Simulation summary

At the AM05 level, AlLaZnIn2 (I4mm) shows a formation energy of -0.38 eV/atom.